First-principles data

- KLiNb2Se4 (space group P-3m1), (11-20) surface, 5.3 Å film: PBEsol workfunction 3.92 eV
- TiWAl(001) surface (space group Fmm2, no. 42), 14.0 Å thin film: WC workfunction 4.29 eV
- Pt$_{2}$Ge$_{3}$(100) surface (space group Pnma, no. 62), 8.2 Å thin film: PBEsol workfunction 4.86 eV
- hexagonal Ni$_{3}$Sn(0001) surface, 8.4 Å thin film: LDA workfunction 5.06 eV